Calculated properties

Crystal  Space group  System  Method  Remark  Result
gamma titanium aluminide  -  ruthenium-on-titanium substitution, 1 out of 16  hybrid DFT (HSE06)  -  substitution energy E_sub -0.10 eV
orthorhombic Hf2IrPd  Cmcm, orthorhombic  (001) facet, 8.6 Å slab  DFT (r2SCAN)  -  surface energy σ 1.92 J/m2
tetragonal Fe4Rh5Cu  P4/mmm, tetragonal  (101) facet, 8.8 Å slab  hybrid DFT (HSE06)  -  vacuum work function 3.85 eV
monoclinic W3Mo2S7Se3  Cm, monoclinic  freestanding sheet, 1-layer-thick film  DFT (r2SCAN)  doubtful  EA 3.80 eV